| Crystal | Symmetry | Case | Method | Result |
|---|---|---|---|---|
| ordered AlP0.5As0.25Sb0.25 | R3m, no. 160 | at 2 gigapascals | DFT-r2SCAN | lowest ω_opt(Γ) (< 0 if imaginary) 53.23 cm⁻¹; average lattice thermal conductivity at 300 K 32.67 W/mK; basal-plane (⊥ c) lattice thermal conductivity at T = 300 K 41.36 W/mK; directionally averaged lattice thermal conductivity at 300 K without isotope scattering 32.94 W/mK |
| Co5 Fe1 | P-62m, no. 189 | - | MEAM (force field) | lowest ω_opt(Γ) (< 0 if imaginary) 151.8 cm⁻¹ |
| Fr2Ga2P2O | C2/m | on the lattice of Fr2Ga2As2O | DFT-r2SCAN | lowest ω_opt(Γ) (< 0 if imaginary) 35.55 cm⁻¹ |
| Cd1 Cs1 Sb1 | P63/mmc, no. 194 | - | DFT-r2SCAN | lowest ω_opt(Γ) (< 0 if imaginary) 31.68 cm⁻¹ |
| Cs2 F6 Mo1 Na1 | Fm-3m, no. 225 | - | DFT-r2SCAN | lowest ω_opt(Γ) (< 0 if imaginary) 75.75 cm⁻¹ |
| Ga4 N1 P3 | R3m, no. 160 | - | GFN1-xTB (tight binding) | lowest ω_opt(Γ) (< 0 if imaginary) 56.59 cm⁻¹ |
| Sr1 Zn5 | P6/mmm, no. 191 | constrained to the SrPt5 lattice | DFT-PBEsol | lowest ω_opt(Γ) (< 0 if imaginary) 87.98 cm⁻¹ |
| stannite-type Cu2CdSiTe4 | - | - | DFT-HSE06 | lowest ω_opt(Γ) (< 0 if imaginary) 45.03 cm⁻¹ |